Calculated properties

## W4TaSi7 in #38, P = 4 GPa
LAK results
density of states within about 0.4 eV of the Fermi energy: 0.298 states/eV per atom

## CuO (copper monoxide) in #166, in the NiO lattice
PBE results
density of states within about 0.4 eV of the Fermi energy: 0.734 states/eV per atom